Calculated properties

[rev-vdW-DF2] Nb(CH3)3 adsorbed on Si-terminated NbSi2(10-12) (remark: the surface itself rearranges): shortest interfacial Nb–Si bond, adsorbate Nb to surface Si = 2.58 Å, shortest adsorbate-surface Nb-Nb bond length = 2.98 Å, shortest interfacial C–Nb bond, adsorbate C to surface Nb = 2.51 Å, shortest interfacial H–Nb bond, adsorbate H to surface Nb = 2.23 Å, maximum Nb–C bond distance in the adsorbate = 2.27 Å
[r²SCAN] Cu (Fm-3m), Mg-Cl pair (Mg on Cu's site and Cl on Cu's site), 108-site supercell, 3.57 Å apart, on lattice sites 3.57 Å apart, sharing 4 host neighbours: V_rel(pair) − ΣV_rel(isolated defects) = 0.9 Å^3, maximum host-atom displacement = 0.12 Å, Mg Bader charge = 1.52 e, shortest magnesium-copper distance = 2.57 Å, Mg off-site displacement = 0.03 Å, Cl Bader charge = -0.61 e
[ωB97M-V//ωB97X-D3(BJ)] gas-phase elimination of atomic fluorine from CoF4⁺ yielding CoF3⁺ (remark: not checked against measurements; the double hybrid and the other functionals disagree; a ground state's spin is unsure): fragmentation energy at 0 K = 0.68 eV
[PBEsol ΔSCF on r2SCAN geometries] m-hafnium oxide, F_O-V_Hf associate, charge -3, on the O site with 3 Hf at 2.04 to 2.14 Å, atom: O with 2 Hf at 1.92 to 1.98 Å, 2.2 Å from the defect (remark: such values missed their lab check): O 1s binding energy shift with respect to the corresponding site in the pristine bulk = -1.51 eV, O 1s binding energy minus its site-averaged value in the defect-free lattice = -1.75 eV